Simulation summary

1. Al3YO6 (C2/c, #15): r2SCAN max. principal κL (300 K, BTE, r2SCAN) 9.87 W m-1 K-1
2. Ca5Bi6O8Cl12 (Immm): r2SCAN max. principal κL (300 K, BTE, r2SCAN) 1.92 W m-1 K-1
3. PaDyO4 (P4/mmm, #123): r2SCAN max. principal κL (300 K, BTE, r2SCAN) 12.00 W m-1 K-1
4. cubic holmium pyrogermanate: r2SCAN max. principal κL (300 K, BTE, r2SCAN) 5.75 W m-1 K-1
5. orthorhombic Zn2BaAs2: r2SCAN max. principal κL (300 K, BTE, r2SCAN) 2.95 W m-1 K-1
6. Zn3LuN3 (P63/mmc, #194): r2SCAN max. principal κL (300 K, BTE, r2SCAN) 7.53 W m-1 K-1
7. MgScAlO4 (R3m): r2SCAN max. principal κL (300 K, BTE, r2SCAN) 26.22 W m-1 K-1
8. Cd2MgS3 (Cmc21, #36): r2SCAN max. principal κL (300 K, BTE, r2SCAN) 7.57 W m-1 K-1
9. TaMg2N3 (Cmc21, #36): r2SCAN+rVV10 max. principal κL (300 K, BTE, r2SCAN) 37.65 W m-1 K-1
10. BiErO3 (Pnma, #62), temperature: 300: r2SCAN max. principal κL (300 K, BTE, r2SCAN) 5.16 W m-1 K-1, κL (avg., isotopically pure, 300 K, r2SCAN-BTE) 4.87 W m-1 K-1, four-phonon contribution to the total scattering rate of heat-carrying phonons at room temperature (BTE, r2SCAN) 8.5 %, κ-weighted median phonon MFP (r2SCAN, BTE, 300 K) 23.7 nm, κL along a at room temperature (BTE, r2SCAN) 4.81 W m-1 K-1, κ_lat,b (300 K, BTE, r2SCAN) 4.57 W m-1 K-1
11. Cd4CsP3 (P4/mmm, #123): r2SCAN+rVV10 max. principal κL (300 K, BTE, r2SCAN) 1.79 W m-1 K-1
12. Sr2Ca2P2O (I4/mmm): r2SCAN max. principal κL (300 K, BTE, r2SCAN) 4.38 W m-1 K-1
13. GaCdAsS (R3m, #160): r2SCAN max. principal κL (300 K, BTE, r2SCAN) 14.61 W m-1 K-1
14. ordered BeTe0.6Se0.4 (C2, #5), temperature: 300: r2SCAN+rVV10 max. principal κL (300 K, BTE, r2SCAN) 40.33 W m-1 K-1, κL (avg., isotopically pure, 300 K, r2SCAN-BTE) 54.83 W m-1 K-1, four-phonon contribution to the total scattering rate of heat-carrying phonons at room temperature (BTE, r2SCAN) 5.6 %, κ-weighted median phonon MFP (r2SCAN, BTE, 300 K) 199.9 nm, κL along a at room temperature (BTE, r2SCAN) 38.43 W m-1 K-1, κ_lat,b (300 K, BTE, r2SCAN) 35.50 W m-1 K-1
15. BaMg2S3 (C2/m), temperature: 300, grain: 20: r2SCAN max. principal κL (300 K, BTE, r2SCAN) 3.03 W m-1 K-1, κL (avg., isotopically pure, 300 K, r2SCAN-BTE) 2.32 W m-1 K-1, four-phonon contribution to the total scattering rate of heat-carrying phonons at room temperature (BTE, r2SCAN) 8.4 %, κ-weighted median phonon MFP (r2SCAN, BTE, 300 K) 17.7 nm, κL along a at room temperature (BTE, r2SCAN) 2.18 W m-1 K-1, κ_lat,b (300 K, BTE, r2SCAN) 3.03 W m-1 K-1
16. CuCsO2 (Cmcm, #63): r2SCAN max. principal κL (300 K, BTE, r2SCAN) 11.67 W m-1 K-1
17. larnite (C2S), temperature: 300: r2SCAN max. principal κL (300 K, BTE, r2SCAN) 3.37 W m-1 K-1, κL (avg., isotopically pure, 300 K, r2SCAN-BTE) 2.90 W m-1 K-1, four-phonon contribution to the total scattering rate of heat-carrying phonons at room temperature (BTE, r2SCAN) 12.2 %, κ-weighted median phonon MFP (r2SCAN, BTE, 300 K) 12.4 nm, κL along a at room temperature (BTE, r2SCAN) 2.62 W m-1 K-1, κ_lat,b (300 K, BTE, r2SCAN) 3.37 W m-1 K-1
18. W2SnO8 (P2/c, #13): r2SCAN max. principal κL (300 K, BTE, r2SCAN) 10.96 W m-1 K-1
19. AlZn2NaS4 (I-42m, #121): r2SCAN+rVV10 max. principal κL (300 K, BTE, r2SCAN) 5.86 W m-1 K-1
20. ZnCdMg30O32 (P4/mmm, #123): r2SCAN max. principal κL (300 K, BTE, r2SCAN) 21.62 W m-1 K-1
21. SrO3 (Aea2, #41): r2SCAN max. principal κL (300 K, BTE, r2SCAN) 2.60 W m-1 K-1
22. tricalcium aluminate (Ca3Al2O6) (R3c, #161), temperature: 300: r2SCAN max. principal κL (300 K, BTE, r2SCAN) 1.62 W m-1 K-1, κL (avg., isotopically pure, 300 K, r2SCAN-BTE) 1.55 W m-1 K-1, four-phonon contribution to the total scattering rate of heat-carrying phonons at room temperature (BTE, r2SCAN) 20.4 %, κ-weighted median phonon MFP (r2SCAN, BTE, 300 K) 7.9 nm, κL along a at room temperature (BTE, r2SCAN) 1.51 W m-1 K-1, κ_lat,b (300 K, BTE, r2SCAN) 1.51 W m-1 K-1
23. ordered Hg0.2Cd0.8Te (R3m, #160): r2SCAN+rVV10 max. principal κL (300 K, BTE, r2SCAN) 1.60 W m-1 K-1
24. In3CuSb2Te2 (P-4m2, #115): r2SCAN+rVV10 max. principal κL (300 K, BTE, r2SCAN) 7.55 W m-1 K-1, relative increase in κph at room temperature with all elements monoisotopic (r²SCAN including dispersion forces) 0.82 %
25. ScInS3 (R-3): r2SCAN+rVV10 max. principal κL (300 K, BTE, r2SCAN) 3.63 W m-1 K-1
26. CsLa2CuSe4 (Cmcm): r2SCAN max. principal κL (300 K, BTE, r2SCAN) 2.15 W m-1 K-1
27. ordered AlSb0.5P0.5 (I-42d, #122): r2SCAN+rVV10 max. principal κL (300 K, BTE, r2SCAN) 32.77 W m-1 K-1
28. Cs2GeTe4 (Pnma, #62): r2SCAN max. principal κL (300 K, BTE, r2SCAN) 0.47 W m-1 K-1
29. diamond cubic Si (Fd-3m), temperature: 300: r2SCAN max. principal κL (300 K, BTE, r2SCAN) 162.91 W m-1 K-1, κL (avg., isotopically pure, 300 K, r2SCAN-BTE) 172.88 W m-1 K-1, four-phonon contribution to the total scattering rate of heat-carrying phonons at room temperature (BTE, r2SCAN) 7.2 %, κ-weighted median phonon MFP (r2SCAN, BTE, 300 K) 466.8 nm, κL along a at room temperature (BTE, r2SCAN) 162.91 W m-1 K-1, κ_lat,b (300 K, BTE, r2SCAN) 162.91 W m-1 K-1 [experiment: thermal conductivity = 148 W/(m K) (fcc, 298 K)]
30. ZnPrSbO (P4/nmm, #129): r2SCAN+rVV10 max. principal κL (300 K, BTE, r2SCAN) 4.73 W m-1 K-1
31. CaCdO2 (R-3m): r2SCAN max. principal κL (300 K, BTE, r2SCAN) 9.59 W m-1 K-1, lattice thermal conductivity enhancement on isotopic purification at room temperature (r2SCAN) 1.84 %
32. MgCu2SiSe4 (Pmn21, #31): r2SCAN max. principal κL (300 K, BTE, r2SCAN) 3.71 W m-1 K-1